DFT results

According to BEEF-vdW, ordered In0.5Ga0.5VO4 [P-1] (superlattice period 2 + 2) (remark: doubtful) has a directional harmonic mean hole mass ⟨1/m_h*⟩⁻¹ of 2.921 mₑ.
According to r2SCAN meta-GGA, CsBaSb [P63/mmc] has a directional harmonic mean hole mass ⟨1/m_h*⟩⁻¹ of 0.192 mₑ, a Voigt–Reuss–Hill shear modulus of 15.46 GPa, an E_Hill of 37.80 GPa, a C11 of 44.60 GPa, a C12 of 17.86 GPa and a C13 of 11.60 GPa.